Calculated properties

Pd2Si (dipalladium silicide) (P-62m), Cu interstitial migration
functional: r²SCAN
remark: not checked against measurements; the whole cell distorts, so it may depend on the cell's size; a lower path may be missing
migration barrier within the (001) plane: 1.87 eV
migration energy for three-dimensional diffusion: 2.99 eV
highest saddle-point energy along the Cu diffusion path relative to bulk Cu: 2.17 eV

N6 Ta5 (P63/mcm), Ru interstitial migration
functional: r²SCAN
remark: not checked against measurements; the ideal crystal is unstable in this method; a lower path may be missing; may be a little too low, as the path may rely on the cell's periodic images
migration barrier within the (001) plane: 3.24 eV
upper limit on the migration energy for diffusion in all three dimensions: 4.67 eV
highest saddle-point energy along the Ru diffusion path relative to bulk Ru: 7.49 eV

diffusion of the Ni vacancy in bulk Pnma NiSi
functional: GGA-PBEsol
remark: the same calculation in r2SCAN missed its lab check
migration energy barrier: 2.02 eV

NbSi2 (P6222), Rh migration by the vacancy mechanism, on Si's site, paired with a vacancy of Si
functional: PBEsol on r2SCAN geometries
remark: not checked against measurements; activation energies built on it missed their lab check
E_m along [001]: 1.09 eV
upper limit on the migration energy for diffusion in all three dimensions: 1.35 eV
highest transition-state energy among the impurity hops, referenced to the ground-state impurity–vacancy complex: 1.09 eV

RhAl (Pm-3m), Nb migration by the vacancy mechanism, on Al's site, paired with a vacancy of Al
functional: optB86b-vdW on r2SCAN geometries
remark: not checked against measurements; activation energies built on it missed their lab check
migration energy for three-dimensional diffusion: 2.87 eV
highest transition-state energy among the impurity hops, referenced to the ground-state impurity–vacancy complex: 2.87 eV

Ni2Si (dinickel silicide) (Pnma), vacancy-mediated Ga diffusion, at a Ni lattice site with a paired Ni vacancy, cell axes ordered b < a < c
functional: PBEsol on r2SCAN geometries
remark: not checked against measurements; activation energies built on it missed their lab check
E_m along [010]: 1.33 eV
upper limit on the migration energy for diffusion in all three dimensions: 1.50 eV
highest transition-state energy among the impurity hops, referenced to the ground-state impurity–vacancy complex: 1.20 eV

diffusion of the interstitial F along the (112)[1-10] symmetric tilt grain boundary in C11b MoSi2
functional: GGA-PBEsol
remark: not checked against measurements; some host atoms leave their sites in the lowest form
E_m along [1-10]: 1.56 eV

rutile SnO2 (P42/mnm), Ta migration by the vacancy mechanism, path: the lowest for long-range travel along one line, on Sn's site, paired with a vacancy of Sn, charge -3
functional: GGA-PBEsol
remark: not checked against measurements
E_m: 3.47 eV
ΔV_m (> 0 if the migration barrier rises under compression): 0.1 Å³
∂E_m/∂ε_biax in the (001) plane, tensile strain positive: -31 meV/%
minimum strain derivative of the migration barrier over orientations, uniaxial stress along [100] (tensile strain positive): -103 meV/%
max. dE_m/dε over orientations (uniaxial stress ∥ [100], tensile ε > 0): 91 meV/%